| formula | space group | case | theory | remark | result |
|---|---|---|---|---|---|
| ordered Hf0.5Zr0.5O2 | No. 2 | Al(Hf), an ordered alloy | DD-RSH-CAM | - | distance from the Al atom to its nearest neighbour, O (charge +1) 1.80 Å; displacement of the Al atom from the lattice site (charge +1) 0.47 Å; distance from the Al atom to its nearest neighbour, O (charge -1) 1.85 Å; displacement of the Al atom from the lattice site (charge -1) 0.25 Å |
| clean TiN(100) surface | - | C atom (in C4F5; bonded to 2 C, and to Ti of the surface) of reacted hexafluorobutadiene (split into C4F5 (on Ti) and F (on Ti)), coverage 0.86 per nm² | r2SCAN+rVV10 | other products may be lower | shortest bond length C-C 1.32 Å; longest bond length C-C 1.43 Å; bond length C-Ti (to the surface) 2.20 Å; height above the adsorbate-free surface's top heavy atom 2.2 Å |